DFT (r2SCAN) predicts that a S interstitial (Sᵢ) in orthorhombic Ni₄B₃ in Pnma (remark: with one B atom pushed out of its site) has an effective volume of one added sulfur atom of 17.7 Å^3. DFT (r2SCAN) gives interstitial S in MoZn7 in Fm-3m an effective volume of one added sulfur atom of 23.3 Å^3 and a difference in total cell magnetic moment (with minus without one interstitial S atom) of 0.00 Bohr magnetons. DFT (r2SCAN) predicts that interstitial S in GdGaO3 in Pnma has an effective volume of one added sulfur atom of 24.9 Å^3 and a difference in total cell magnetic moment (with minus without one interstitial S atom) of 0.00 Bohr magnetons. DFT (r2SCAN) gives interstitial S in MgZr4N5 in I4/m (remark: with one N atom pushed out of its site) an effective volume of one added sulfur atom of 22.1 Å^3. r2SCAN+rVV10 predicts that interstitial S in SrZnBi2 in I4/mmm has an effective volume of one added sulfur atom of 47.9 Å^3 and a difference in total cell magnetic moment (with minus without one interstitial S atom) of 0.00 Bohr magnetons. DFT (r2SCAN) predicts that interstitial S in Hf3C2O in C2/m has an effective volume of one added sulfur atom of 21.1 Å^3 and a difference in total cell magnetic moment (with minus without one interstitial S atom) of 0.00 Bohr magnetons. DFT (r2SCAN) predicts that a S interstitial (Sᵢ) in trigonal Nb₂C in P3̄m1 (remark: with one C atom pushed out of its site) has an effective volume of one added sulfur atom of 11.9 Å^3. DFT (r2SCAN) predicts that interstitial S in Hf2GeN in P63/mmc (remark: with one Ge atom pushed out of its site) has an effective volume of one added sulfur atom of 16.1 Å^3. DFT (r2SCAN) predicts that a S interstitial (Sᵢ) in monoclinic Ni₇Ti₃ in C2/m has an effective volume of one added sulfur atom of 16.0 Å^3 and a difference in total cell magnetic moment (with minus without one interstitial S atom) of 0.00 Bohr magnetons. DFT (r2SCAN) gives a S interstitial (Sᵢ) in rhombohedral Zr₄CN₃ in R3̄m (remark: with one N atom pushed out of its site) an effective volume of one added sulfur atom of 21.2 Å^3. DFT (r2SCAN) predicts that a S interstitial (Sᵢ) in rhombohedral Al₃O₃N in R3̄m has an effective volume of one added sulfur atom of 21.0 Å^3 and a difference in total cell magnetic moment (with minus without one interstitial S atom) of 0.00 Bohr magnetons. DFT (r2SCAN) gives interstitial S in Co7NiSi16 in Fm-3m (remark: with one Co atom pushed out of its site) an effective volume of one added sulfur atom of 18.2 Å^3. DFT (r2SCAN) predicts that a S interstitial (Sᵢ) in rhombohedral IrSi₆₄ in R3̄m has an effective volume of one added sulfur atom of 19.3 Å^3 and a difference in total cell magnetic moment (with minus without one interstitial S atom) of 0.00 Bohr magnetons. DFT (r2SCAN) predicts that a S interstitial (Sᵢ) in triclinic Cu₁₃Ge₂ in P1̄ has an effective volume of one added sulfur atom of 24.0 Å^3 and a difference in total cell magnetic moment (with minus without one interstitial S atom) of 0.00 Bohr magnetons. DFT (r2SCAN) gives a S interstitial (Sᵢ) in hexagonal PdNdP in P6₃/mmc (remark: 4f moments left out) an effective volume of one added sulfur atom of 18.7 Å^3 and a difference in total cell magnetic moment (with minus without one interstitial S atom) of 0.00 Bohr magnetons. DFT (r2SCAN) predicts that a S interstitial (Sᵢ) in tetragonal Nb₄TaC₄ in I4/m (remark: with one C atom pushed out of its site) has an effective volume of one added sulfur atom of 13.8 Å^3.